Calculated properties

| compound | symmetry | case | method | result |
|---|---|---|---|---|
| Ca2SF2 | P-3m1 | +4.5% shear strain between [0001] and [1-100] | PBEsol | lowest optical phonon at the zone centre (negative if imaginary) 147.0 cm⁻¹; mean electronic relative permittivity 3.452; long-wavelength refractive index (mean over directions) 1.858 |
| Na3LiSr2O4 | Cm | - | PBEsol | lowest optical phonon at the zone centre (negative if imaginary) 93.87 cm⁻¹; mean electronic relative permittivity 3.427; long-wavelength refractive index (mean over directions) 1.851 |
| cubic La$_2$AgSi | Fm-3m | - | MACE-MPA-0 (machine-learned potential) | lowest optical phonon at the zone centre (negative if imaginary) 63.89 cm⁻¹ |
| LaTaTe4 | Cmc21 | - | MACE-MPA-0 (machine-learned potential) | lowest optical phonon at the zone centre (negative if imaginary) 14.21 cm⁻¹ |
| trigonal Cs$_4$Sn$_3$PbSb$_4$ | P3m1 | -2.4% isotropic strain within the (10-10) plane | PBEsol | lowest optical phonon at the zone centre (negative if imaginary) 29.86 cm⁻¹ |
| trigonal MoPt$_2$Au$_2$ | P-3m1 | +1% strain applied along the [1-100] axis | EAM (force field) | lowest optical phonon at the zone centre (negative if imaginary) 28.35 cm⁻¹ |
| orthorhombic InAl$_4$P$_3$As$_2$ | Imm2 | -2.4% isotropic strain within the (001) plane | PBEsol | lowest optical phonon at the zone centre (negative if imaginary) 59.81 cm⁻¹ |
| hexagonal Sc$_2$O$_3$ | P6$_3$/mmc | same cell size and shape as In$_2$O$_3$ | BLYP | lowest optical phonon at the zone centre (negative if imaginary) -126.9 cm⁻¹ |